First-principles data

rSCAN predicts that a sheet of ZrSn2Se6 (remark: doubtful: it includes the strain energy of another functional's geometry) has an energy of formation of -0.76 eV per atom.
revPBE gives the (001) face of α-strontium disilicide (8.2 Å film) a work function of 3.42 eV.
DFT (r2SCAN) predicts that the (11-20) face of NiTeSe (P3m1) (7.5 Å film) has a work function of 4.82 eV.
r2SCAN+D3(BJ) predicts that the point defect Se_S in β-gallium monosulfide (1 in 16) has a substitution energy of 0.35 eV.
rSCAN gives the (0001) surface of CrSi2 (P6422) (12.6 Å film) (remark: doubtful: it includes the strain energy of another functional's geometry) a surface energy of 1.94 J/m².
DFT (PBEsol) predicts that the point defect S_N (site 2 of 4) in Zr8CN7 (P-1) (1 in 14) (remark: doubtful: it includes the strain energy of another functional's geometry) has a substitution energy of 2.15 eV.
DFT (PBEsol) gives the (11-20) surface of BAlNP (R3m) (4.7 Å film) an electron affinity of 4.74 eV.
PET-OMat-S (machine-learned potential) gives the (100) face of Hf2Mo2CN (Cmmm) (3.5 Å film) a surface energy of 1.89 J/m².